near-interface O vacancy with 2 N substituted for 2 O beside it, for amorphous SiO2 on amorphous InGaZnO4, depth in a-InGaZnO4 = 0.8 Å, relative to interface 1 by HSE06 (remark: one site in one model; a metastable level; includes a wider rearrangement of the stack; this method missed its lab check) => (+1/0) charge transition level above the a-InGaZnO4 VBM 1.26 eV